DFT results

## Ni2SSe (P-6m2), (11-20) surface, 7.0 Å film
PBEsol results
average DOS within approximately ±0.2 eV of the Fermi level: 1.081 states/eV per atom

## Mg2Si (Fm-3m, #225), (111) face, film 18.3 angstroms in thickness
RPBE results
E_vac − E_VBM: 3.17 eV

## anti-K2NiF4-type Sr4Sb2O, (100) face, film 9.9 angstroms in thickness
PBE+D4 results
E_vac − E_VBM: 2.71 eV

## NbTaO5 (P21/m, #11), (010) face, film 3.8 angstroms in thickness
PBE results
remark: doubtful: it includes the strain energy of another functional's geometry
surface energy γ: 0.51 J/m²

## InAlAg2 (Pmm2, #25)
LDA (VWN) results
remark: doubtful: it includes the strain energy of another functional's geometry
alloy formation enthalpy from the P-6m2 parent compounds AgAl and AgIn: 24.11 meV/atom

## Ni2GeSi (P21, #4), (100) face, film 9.1 angstroms in thickness
RPBE results
remark: doubtful: it includes the strain energy of another functional's geometry
surface energy γ: 0.25 J/m²

## cubic CdSe (F-43m, #216)
PBEsol results
theoretical band gap: 0.47 eV
experiment: band gap 1.7 eV (zincblende, 300 K)

## CuAuSb (Pmm2, #25), Au_Cu^{×} (12-fold site), 24-atom supercell, referenced to the pure elements
PBEsol results
formation enthalpy: -0.05 eV

## Mn3As2 (C2/m, #12), (010) face, film 3.5 angstroms in thickness
PBEsol results
average DOS within approximately ±0.2 eV of the Fermi level: 0.682 states/eV per atom
spin polarization near E_F: -37.59 %
highest spin moment of any atom: 3.068 μ_B

## SrMgCuSb2 (P3m1), Te substituting for Sb (next to 1 Cu and 3 Mg), 1 in 12
PBEsol results
ΔE_sub: -1.39 eV

## MoWNb2 (Cmmm, #65)
PBEsol results
lowest zone-centre optic mode frequency (negative when imaginary): 94.25 1/cm

## Zn4SnSiO8 (F-43m)
vdW-DF-cx results
conduction-band effective mass: 0.23 m0

## AlNbHfC (P-3m1, #164)
r2SCAN results
average DOS within approximately ±0.4 eV of the Fermi level: 0.324 states/eV per atom

## MgSiP2O8 (Amm2), neutral P vacancy (site 2 of 2), 24-atom cell
r2SCAN results
total spin moment per cell: 3 μ_B
highest spin moment of any atom: 0.715 μ_B

## ZnMgO2 (P3m1, #156), (11-20) face, film 8.2 angstroms in thickness
PBEsol results
E_vac − E_VBM: 5.76 eV

## CaCO (I4mm, #107), (100) face, film 7.2 angstroms in thickness
PBE+D3 results
work function φ: 2.76 eV

## tausonite (TiSrO3), Nb_Ti, 1 of 7 replaced
mBJ results
remark: doubtful
total spin moment per cell: 0.164 μ_B
highest spin moment of any atom: 0.023 μ_B

## rhombohedral Bi (R-3m)
PBE results
lattice parameter a: 4.579 Å
c-axis lattice parameter: 12.08 Å
experiment: a = 4.546, c = 11.862 Å (rhombohedral, 298 K, hexagonal axes)

## Cu3KS2 (C2/m, #12), (100) face, film 19.8 angstroms in thickness
PBEsol results
E_vac − E_VBM: 3.46 eV

## delafossite CuGaO2 (R-3m), (11-20) surface, 4.5 Å film
r2SCAN results
E_vac − E_VBM: 4.72 eV

## In2Co5TiN2 (I4/mmm, #139)
HSE06 results
highest spin moment of any atom: 1.397 μ_B

## WTe2, Br_Te (site 1 of 2) in a sheet, 12.5% Br-doped
PBE results
remark: doubtful
work function φ: 4.40 eV

## Sr8H8Br7Cl (P4mm, #99), dopants far apart
r2SCAN results
minimum distance between the two chlorine atoms: 7.292 Å

## Ta2Se (P4/nmm), (100) surface, 8.4 Å film
LDA+SOC results
average DOS within approximately ±0.2 eV of the Fermi level: 1.008 states/eV per atom